First-principles data

[r2SCAN ΔSCF] Ga-Zn-O in the amorphous phase (Ga:Zn at. ratio 1:2), O atom (neighbours Zn at 1.91 Å (which has 4 O), Ga at 1.95 Å (5 O), Zn at 2.01 Å (4 O), Zn at 2.02 Å (5 O)), defect-free, quenched sample 4 (remark: not checked against measurements; a learned potential made the glass): core-level O 1s binding-energy shift (relative to its element's mean in the defect-free film) = -0.50 eV
[HSE06 ΔSCF on r2SCAN geometries] InGaZnO4 in the amorphous phase, O atom (neighbours Zn at 1.98 Å (which has 5 O), Zn at 1.99 Å (5 O), In at 2.09 Å (6 O), In at 2.40 Å (5 O); 2.6 Å from the defect) at an O vacancy holding one H (charge -1; as H on metal; the missing O was bonded to 1 In and 2 Ga; nearest metals Ga at 1.7 Å, Ga at 1.8 Å, In at 2.4 Å, Zn at 2.8 Å and Zn at 3.2 Å) (remark: not checked against measurements; a learned potential made the glass; metals trap two of the electrons, and in HSE06 such forms are almost never as stable as charge +1; without the cell's charged background, about 0.2 eV higher per unit of positive charge): core-level O 1s binding-energy shift (relative to its element's mean in the defect-free film) = -0.58 eV
[HSE06 ΔSCF on r2SCAN+rVV10 geometries] bare GaN(10-10), O atom (in CHO2; bonded to C, and to Ga of the surface; one of 2 alike) of reacted HCOOH (split into CHO2 (on Ga) and H (on N)), coverage 1.01 per nm² (remark: not checked against measurements; other products may be lower): core-level O 1s binding-energy shift (relative to O bonded to C in gaseous HCOOH) = -1.22 eV
[r2SCAN ΔSCF] baddeleyite-type hafnium oxide, (Si_Hf + Si_Hf) complex, charge -2, atom: O with 1 Si at 1.66 Å and 2 Hf at 2.30 to 2.39 Å, 1.7 Å from the defect (remark: such values missed their lab check): core-level O 1s binding-energy shift (relative to the same site in the perfect crystal) = -0.52 eV, core-level O 1s binding-energy shift (relative to the mean over O's sites in the perfect crystal) = -0.27 eV, initial-state part of the O 1s shift (relative to the same site in the perfect crystal) = -0.66 eV, final-state (screening) part of the O 1s shift (relative to the same site in the perfect crystal) = 0.14 eV
[HSE06 ΔSCF] amorphous In3GaZn2O8 capped with amorphous Al2O3, O atom (bonded to 2 Al at 1.71 to 1.75 Å and 1 In at 2.16 Å; 2.9 Å from the defect's centre; 0.9 Å into the amorphous In3GaZn2O8 from the interface) at an O vacancy (charge +2; 1.2 Å into the amorphous Al2O3 from the interface) in a stack (remark: atoms' shifts narrowly missed their lab check; one small model of the interface; includes a wider rearrangement of the stack): core-level O 1s binding-energy shift (relative to the same atom without the defect) = 0.72 eV
[LAK ΔSCF on r2SCAN geometries] amorphous In-Ga-Zn oxide (In:Ga:Zn = 3:2:1), O atom (neighbours Ga at 1.82 Å (which has 4 O), Ga at 1.89 Å (4 O), In at 2.08 Å (5 O); 3.35 Å from the defect) at an O vacancy holding one H (charge +1; as H on metal; the missing O was bonded to 1 In and 2 Ga; nearest metals Ga at 1.7 Å, Ga at 2.1 Å, In at 2.5 Å, Ga at 3.0 Å and Zn at 3.6 Å) (remark: not checked against measurements; a learned potential made the glass; without the cell's charged background, about 0.2 eV higher per unit of positive charge): core-level O 1s binding-energy shift (relative to its element's mean in the defect-free film) = 0.19 eV
[LAK ΔSCF on r2SCAN geometries] In-Ga-O in the amorphous phase (In:Ga at. ratio 1:1), O atom (of a hydroxyl; neighbours In at 2.16 Å (which has 5 O), In at 2.36 Å (6 O); H at 0.976 Å; 0.98 Å from the defect) at interstitial H (charge +1; as a hydroxyl; nearest metals In at 2.6 Å, In at 2.6 Å, In at 3.0 Å, In at 3.4 Å and In at 3.4 Å) (remark: a learned potential made the glass; without the cell's charged background, about 0.2 eV higher per unit of positive charge): core-level O 1s binding-energy shift (relative to its element's mean in the defect-free film) = 1.32 eV
[PBEsol ΔSCF on HSE06 geometries] SiO2 on 4H-SiC(0001) and (000-1) (model 4), O atom (bonded to 2 Si at 1.64 to 1.66 Å with an angle of 129°; 4.9 Å from the defect's centre; 1.0 Å into the amorphous SiO2 from the interface at the Si face (0001) of 4H-SiC) at a regular C-C bond with added 2 H (charge 0; 0.6 Å into the 4H-SiC from the interface at the Si face (0001) of 4H-SiC) in a stack (remark: atoms' shifts narrowly missed their lab check; one small model of the interface; the named bond stays whole, and another breaks): core-level O 1s binding-energy shift (relative to the same atom without the defect) = 0.00 eV, initial-state part of the O 1s shift (relative to the same atom without the defect) = 0.00 eV, final-state (screening) part of the O 1s shift (relative to the same atom without the defect) = 0.00 eV
[HSE06 ΔSCF] SiO2 on Si0.75Ge0.25(001) strained to Si, O atom (bonded to 2 Si at 1.59 to 1.70 Å with an angle of 163°; 2.4 Å from the defect's centre; 0.4 Å into the Si0.75Ge0.25 from the interface) at a Ge vacancy (charge -1; spin moment 1 μB; 2.1 Å into the Si0.75Ge0.25 from the interface) in a stack (remark: atoms' shifts narrowly missed their lab check; one small model of the interface; the alloy is an ordered stand-in; the mean of any spin-split line; includes this model's interface dipole): core-level O 1s binding-energy shift (relative to the mean line inside the amorphous SiO2 without the defect) = -2.17 eV
[r2SCAN ΔSCF] In-Zn-O in the amorphous phase (In:Zn at. ratio 1:3), O atom (neighbours Zn at 1.95 Å (which has 4 O), In at 2.09 Å (5 O), In at 2.16 Å (6 O), In at 2.32 Å (6 O)), defect-free, quenched sample 7 (remark: not checked against measurements; a learned potential made the glass): core-level O 1s binding-energy shift (relative to its element's mean in the defect-free film) = 0.20 eV
[r2SCAN ΔSCF on HSE06 geometries] amorphous SiO2 capped with amorphous HfO2, O atom (bonded to 2 Si at 1.67 to 1.71 Å and 1 Hf at 2.44 Å; 3.2 Å from the defect's centre; 1.5 Å into the amorphous SiO2 from the interface) at interstitial H (charge +1; 0.1 Å into the amorphous SiO2 from the interface) in a stack (remark: atoms' shifts narrowly missed their lab check; one small model of the interface; includes this model's interface dipole): core-level O 1s binding-energy shift (relative to the mean line inside the amorphous HfO2 without the defect) = 2.67 eV
[HSE06 ΔSCF on r2SCAN geometries] In-Ga-O in the amorphous phase (In:Ga at. ratio 1:5), O atom (neighbours Ga at 1.82 Å (which has 4 O), Ga at 1.83 Å (4 O), Ga at 2.08 Å (3 O); 3.13 Å from the defect) at an O vacancy holding one H (charge -1; as H on metal; the missing O was bonded to 4 Ga; nearest metals Ga at 1.4 Å, Ga at 1.8 Å, Ga at 2.3 Å, Ga at 2.5 Å and Ga at 3.3 Å) (remark: not checked against measurements; a learned potential made the glass; it may ionize in a larger cell; metals trap two of the electrons, and in HSE06 such forms are almost never as stable as charge +1; without the cell's charged background, about 0.2 eV higher per unit of positive charge): core-level O 1s binding-energy shift (relative to its element's mean in the defect-free film) = -0.19 eV
[HSE06 ΔSCF] amorphous Al2O3 capped with amorphous HfO2, O atom (bonded to 4 Hf at 2.00 to 2.37 Å; 2.2 Å from the defect's centre; 2.2 Å into the amorphous HfO2 from the interface) at an O vacancy (charge 0; 0.5 Å into the amorphous HfO2 from the interface) in a stack (remark: atoms' shifts narrowly missed their lab check; one small model of the interface): core-level O 1s binding-energy shift (relative to the same atom without the defect) = 0.42 eV
[HSE06 ΔSCF on r2SCAN+rVV10 geometries] bixbyite (Ia-3) In2O3 with a hydroxylated (111) face carrying bridging OH at an areal density of 3.4 nm⁻², O atom (in CH3O; bonded to C, and to 2 In of the surface) of the adsorbed product of the step OH* + MeOH → OMe* + H2O, coverage 0.56 per nm² (remark: not checked against measurements; the product may have lower forms): core-level O 1s binding-energy shift (relative to O bonded to H and C in gaseous MeOH) = -4.06 eV
[r2SCAN ΔSCF] amorphous In-Ga-Zn-O (In:Ga:Zn = 4:1:1), O atom (neighbours In at 2.05 Å (which has 5 O), In at 2.10 Å (6 O), In at 2.11 Å (5 O); 2.69 Å from the defect) at interstitial H (charge -1; as H on metal; nearest metals In at 1.8 Å, In at 2.1 Å, Zn at 3.0 Å, In at 3.1 Å and In at 3.4 Å) (remark: not checked against measurements; a learned potential made the glass; usually not the lowest form at this charge; without the cell's charged background, about 0.2 eV higher per unit of positive charge): core-level O 1s binding-energy shift (relative to its element's mean in the defect-free film) = -0.24 eV
[RPBE ΔSCF on r2SCAN+rVV10 geometries] adsorbate-free Pt (111) facet, O atom (bonded to H and C, and to Pt of the surface) of intact adsorbed MeOH, coverage 0.94 per nm² (remark: not checked against measurements): core-level O 1s binding-energy shift (relative to O bonded to H and C in gaseous MeOH, after adding the adsorbate-free surface's work function) = -1.00 eV
[r2SCAN ΔSCF] amorphous In-Ga-Zn-O (In:Ga:Zn = 10:1:1), O atom (neighbours Zn at 2.12 Å (which has 5 O), In at 2.13 Å (6 O), In at 2.14 Å (6 O), In at 2.26 Å (4 O); 3.0 Å from the defect) at an O vacancy holding one H (charge -1; as H on metal; the missing O was bonded to 4 In; nearest metals In at 2.0 Å, In at 2.4 Å, Zn at 2.6 Å, In at 2.8 Å and In at 2.8 Å) (remark: not checked against measurements; a learned potential made the glass; it may ionize in a larger cell; metals trap two of the electrons, and in HSE06 such forms are almost never as stable as charge +1; includes a lasting rearrangement of the glass; without the cell's charged background, about 0.2 eV higher per unit of positive charge): core-level O 1s binding-energy shift (relative to its element's mean in the defect-free film) = 0.13 eV
[HSE06 ΔSCF on r2SCAN+rVV10 geometries] hydroxylated monoclinic ZrO2(-111) surface (4.5 bridging OH/nm²), O atom (bonded to C and Al, and to Zr of the surface) of intact adsorbed AlMe2(OiPr), coverage 0.75 per nm² (remark: not checked against measurements; a bond of the surface opens): core-level O 1s binding-energy shift (relative to O bonded to C and Al in gaseous AlMe2(OiPr)) = -0.59 eV
[LAK ΔSCF on r2SCAN geometries] amorphous In-Ga-Zn oxide (In:Ga:Zn = 2:3:1), O atom (neighbours Ga at 1.88 Å (which has 4 O), Ga at 1.88 Å (4 O), Ga at 1.89 Å (5 O)), defect-free, quenched sample 3 (remark: not checked against measurements; a learned potential made the glass): core-level O 1s binding-energy shift (relative to its element's mean in the defect-free film) = 0.66 eV
[PBEsol ΔSCF on HSE06 geometries] amorphous InGaZnO4 capped with amorphous HfO2, O atom (bonded to 1 H at 0.97 Å and 2 Hf at 2.09 to 2.22 Å; bonded to the added H; 6.0 Å into the amorphous HfO2 from the interface) at an O vacancy with added 2 H (charge +4; 5.3 Å into the amorphous HfO2 from the interface) in a stack (remark: atoms' shifts narrowly missed their lab check; one small model of the interface; includes a wider rearrangement of the stack; the passivant doesn't stay bonded at the defect): core-level O 1s binding-energy shift (relative to the same atom without the defect) = 2.07 eV, initial-state part of the O 1s shift (relative to the same atom without the defect) = 1.35 eV, final-state (screening) part of the O 1s shift (relative to the same atom without the defect) = 0.72 eV
[r2SCAN ΔSCF] amorphous In-Ga-Zn oxide (In:Ga:Zn = 1:4:1), O atom (neighbours Ga at 1.86 Å (which has 5 O), Ga at 1.87 Å (5 O), Ga at 1.94 Å (5 O); 2.64 Å from the defect) at an O vacancy (charge 0; the missing O was bonded to 1 In, 1 Ga and 1 Zn; nearest metals In at 2.3 Å, Zn at 2.3 Å, Ga at 2.6 Å, Ga at 2.6 Å and Zn at 3.2 Å) (remark: not checked against measurements; a learned potential made the glass; it may ionize in a larger cell; includes a lasting rearrangement of the glass): core-level O 1s binding-energy shift (relative to its element's mean in the defect-free film) = -0.74 eV
[HSE06 ΔSCF] GeO2 on Ge(001), O atom (bonded to 2 Ge at 1.76 Å with an angle of 125°; 4.2 Å from the defect's centre; 5.0 Å into the amorphous GeO2 from the interface) at a Ge dangling bond (backed by three O) (charge -1; 3.4 Å into the amorphous GeO2 from the interface) in a stack (remark: atoms' shifts narrowly missed their lab check; one small model of the interface): core-level O 1s binding-energy shift (relative to the mean line inside the amorphous GeO2 without the defect) = -0.46 eV
[PBEsol ΔSCF on r2SCAN geometries] cubic Sc2O3 (Ia-3), Mg on Sc's site next to Zr on Sc's site, charge 0, on the Sc site with 6 O at 2.12 Å and the Sc site with 6 O at 2.08 to 2.16 Å, atom: O with 1 Zr at 2.05 Å, 2 Sc at 2.10 to 2.17 Å and 1 Mg at 2.17 Å, 2.1 Å from the defect (remark: such values missed their lab check): core-level O 1s binding-energy shift (relative to the perfect crystal) = 0.16 eV
[r2SCAN ΔSCF] alpha-quartz GeO2 (P3121), Y on Ge's site, charge -1, atom: O with 1 Ge at 1.70 Å and 1 Y at 2.11 Å, 2.1 Å from the defect (remark: such values missed their lab check): core-level O 1s binding-energy shift (relative to the perfect crystal) = -2.21 eV, initial-state part of the O 1s shift (relative to the perfect crystal) = -2.11 eV, final-state (screening) part of the O 1s shift (relative to the perfect crystal) = -0.10 eV